DFT results

Within PBEsol+U, the (11-20) face of RbMgCrF6 (space group P312) (5.2 Å thick film) is found to have a computed band gap of 2.6 eV.

Within r²SCAN, the (110) face of Li2MgIn (space group Fm-3m) (11.7 Å thick film) is found to have a surface energy of 0.7 J/m².

Cesium at the potassium position in rock-salt potassium hydride (1-in-16 replacement) was studied in GGA-PBEsol, where its substitution energy equals 0.2 eV.

Within r2SCAN+SOC, the (110) surface of Ca2YZn3 (space group P4/mmm) (5.0 Å film) is found to have a density of states within about 0.2 eV of the Fermi level of 0.696 states/eV per atom.